First-principles data

formula, symmetry, case, method, remark, result
CSi3, Pm, "neutral Si vacancy (site 2 of 9), 24-atom cell, C-rich", LDA, doubtful: it includes the strain energy of another functional's geometry, energy of formation 1.03 eV
AuAlO2, R-3m, -, RPBE, "doubtful: the average over energy may be far from the value at the Fermi level itself, and can even change the other way", DOS near E_F (about ±0.4 eV) 0.010 states/eV per atom
HfWCo, #69, "(110) slab, 8.5 Å thick film", BLYP, -, vacuum work function 3.43 eV
Cd3Se2S, Cc, -, PBEsol, -, atomic volume 26.9 Å³ per atom